{"formula": "Si (elemental silicon)", "case": "Te–Pt complex (Te_Si–Pt_Si), charge +1, spin 1/2, about Cs symmetry, nucleus: Pt with 3 Si at 2.32 to 2.33 Å and 1 Te at 2.59 Å, part of the defect and with the most spin", "xc": "PBEsol on HSE06 geometries", "Voronoi atomic spin population ρ [electrons]": 0.158}